DFT results

r²SCAN with semicore states run on a-InGaZnO4, O atom (bonded to 1 In, 1 Ga and 1 Zn at 1.82 to 2.10 Å) (the lower in coupling of 2 such), defect-free, quenched sample 5 (remark: such values missed their lab check; a learned potential made the glass) finished: ¹⁷O QCC (C_Q) = 5.70 MHz